Formula & Space group & Case & expt. & Method & Result \\
\hline
Li$_{2}$Cu$_{5}$Si$_{4}$O$_{14}$ & P$\bar{1}$, no. 2 & - & - & r²SCAN+U & mass density 4.11 g/cc; energy above the convex hull of competing phases 22 meV/atom \\
rubidium sulfide (Rb$_{2}$S$_{2}$) & P$\bar{6}$2m, no. 189 & - & Rb2S2 (phase not stated): density = 2.79 g/cm³ & r²SCAN & mass density 2.80 g/cc; energy above the convex hull of competing phases -41 meV/atom; atomization energy per atom 2.94 eV per atom \\
BaZn(CO$_{3}$)F$_{2}$ & P6$_{3}$/m, no. 176 & - & - & r²SCAN & mass density 4.99 g/cc; energy above the convex hull of competing phases -21 meV/atom; atomization energy per atom 5.25 eV per atom \\
lithium barium iron nitride (LiBa$_{2}$Fe$_{2}$N$_{3}$) & C2/c, no. 15 & - & - & r²SCAN & mass density 5.27 g/cc; energy above the convex hull of competing phases -58 meV/atom; atomization energy per atom 4.32 eV per atom \\
half-Heusler ZrIrAs & F-43m & - & - & r²SCAN & mass density 10.37 g/cc; energy above the convex hull of competing phases -44 meV/atom; atomization energy per atom 6.29 eV per atom \\
LiAlSe2 & Pna2_1 & - & - & r²SCAN & mass density 3.42 g/cc; energy above the convex hull of competing phases -101 meV/atom; atomization energy per atom 3.82 eV per atom \\
1T-ZrSe$_{2}$ & P$\bar{3}$m1, no. 164 & - & density = 5.48 g/cm³ (hexagonal), cohesive energy = 5.09 eV per atom (heats of formation) & r²SCAN+rVV10 & mass density 5.38 g/cc; energy above the convex hull of competing phases -127 meV/atom; atomization energy per atom 5.36 eV per atom \\
barium nickel hydride (Ba$_{2}$NiH$_{5}$) & P4/nmm, no. 129 & - & - & r²SCAN & mass density 4.57 g/cc; energy above the convex hull of competing phases 1 meV/atom; atomization energy per atom 3.08 eV per atom \\
CaTi2SnO6 & P21/m & no spin & - & r²SCAN & mass density 5.01 g/cc; atomization energy per atom 6.07 eV per atom \\
yttrium nickel aluminum selenide (Y$_{3}$NiAlSe$_{7}$) & P6$_{3}$, no. 173 & - & - & r²SCAN & mass density 5.36 g/cc; energy above the convex hull of competing phases 18 meV/atom; atomization energy per atom 4.81 eV per atom \\
Fe$_{8}$Ga intermetallic & I4/mmm, no. 139 & - & - & r²SCAN & mass density 7.96 g/cc; energy above the convex hull of competing phases 18 meV/atom; atomization energy per atom 4.50 eV per atom; density of states at the Fermi level 0.54 per eV per atom \\
MnPtAl intermetallic & P6$_{3}$/mmc, no. 194 & - & - & r²SCAN & mass density 10.30 g/cc; energy above the convex hull of competing phases -14 meV/atom; atomization energy per atom 5.00 eV per atom; density of states at the Fermi level 0.31 per eV per atom \\